Simulation summary

Calculations on Li substituting for In in In (I4/mmm) (1 in 32) with PET-OMat-S (machine-learned potential) yield a ΔE_sub of -0.55 eV. With optB88-vdW, we obtain for Mn substituting for W in BaW2O6 (C2/m) (1 in 8) (remark: doubtful: it includes the strain energy of another functional's geometry) a ΔE_sub of 0.66 eV. With r2SCAN meta-GGA, we obtain for Ni substituting for Cu in YCu6O8Cl (Fm-3m) (1 in 12) a ΔE_sub of -0.56 eV. Calculations on substitutional antimony on the sulfur site (site 2 of 4) in triclinic In3Ga5Se4S4 (P1) (substitution level 1/8) with rVV10 yield a ΔE_sub of 2.00 eV.